DFT results

crystal, symmetry, system, theory, result
Ni₄Al₇Se₂, P-3m1, -, r2SCAN, V/N 16.6 Å^3/atom
Mg2HfTiN4, P2/m, -, an optimally tuned hybrid with spin-orbit coupling, computed E_g 1.40 eV
Li₁₇MnN₆, Pmmm, -, r2SCAN, enthalpy of formation -0.44 eV atom⁻¹
Ti₁₃W₂O₃₂, C2, -, HSE06, computed E_g^SOC 3.42 eV
Pt₄Sn, P4/m, -, r2SCAN, enthalpy of formation -0.28 eV atom⁻¹
CsCu3O2, P-3m1, -, r²SCAN+rVV10, computed E_g 1.74 eV
LiTi₃O₄(001) surface, Amm2, slab: large, r2SCAN, adsorption energy E_ads of H at the r2SCAN level -0.48 eV
GaTh2Hf3N3, Cmcm, -, r2SCAN, crystallographic density D_x 12.10 g/cc; signed distance to the hull of all other phases (positive above) 43 meV per atom; cohesive energy (E_coh) 6.72 eV atom⁻¹; density of states at the Fermi energy 0.43 per eV per atom